compound & symmetry & case & theory & result \\
\hline
KLi3TiS4 & P-43m & - & r²SCANh & calculated E$_g$ (direct) 4.05 eV; theoretical density 1.72 g/cc; E$_{hull}$ (compound itself excluded from the hull) 22 meV per atom \\
K$_4$Ra$_2$SnAs$_4$ & Cmc2$_1$ & - & r²SCAN+rVV10 & formation energy -0.8 eV atom⁻¹ \\
Co$_2$CrS$_6$ & Pnnm & - & DFT (PBE) & calculated bandgap 0.0 eV \\
LaHf2N3 & P-3m1 & no spin & DFT (r2SCAN) & formation energy -1.8 eV atom⁻¹ \\
Sr$_4$Fe$_3$ZrO$_{12}$ & Im$\bar{3}$ & - & DFT (PBE) & volume per atom 12 Å³ per atom \\
EuIr$_2$As$_2$ & I4/mmm & - & DFT (r2SCAN) & magnetic moment 0.0 Bohr magnetons per atom \\
Rb$_3$W$_2$Cl$_9$ & R3m & - & DFT (PBE) & volume per atom 29 Å³ per atom \\
LaCoGe & P4/nmm & - & DFT (PBE) & formation energy -0.6 eV atom⁻¹ \\
rock-salt neptunium monophosphide & - & - & r²SCAN+rVV10 & formation energy -1.4 eV atom⁻¹ \\
ordered LaGa$_{0.5}$Al$_{0.5}$O$_3$ & C2/m & - & hybrid DFT (HSE06) & calculated E$_g$ (direct) 5.44 eV \\
Ra$_2$LaPaO$_6$ & Fm$\bar{3}$m & - & hybrid DFT (HSE06) & calculated E$_g$ (direct) 4.89 eV \\
TiAuGa & P-6m2 & - & DFT (r2SCAN) & formation energy -0.5 eV atom⁻¹ \\
MnAsO$_4$·H$_2$O & C2/c & - & r²SCAN+U & spin-spiral energy gain over the lowest collinear state 0.3 meV per magnetic atom; spin-spiral wavelength λ 18 Å; angular deviation δθ from collinearity for the nearest twisted spin pair in the magnetic spiral 11 °; magnitude of the spin-spiral wave vector q 204 ° per nm \\
CoAl$_2$CrO$_6$ & Cm & - & DFT (PBE) & magnetic moment 0.0 Bohr magnetons per atom \\
NaGd$_2$CuS$_4$ & Cmcm & - & DFT (PBE) & formation energy -1.6 eV atom⁻¹ \\
GdAuAl$_3$ & P4/mmm & - & DFT (r2SCAN) & theoretical density 7.32 g/cc; E$_{hull}$ (compound itself excluded from the hull) 42 meV per atom; energy of cohesion 4.25 eV atom⁻¹; density of states at the Fermi energy 0.24 per eV per atom \\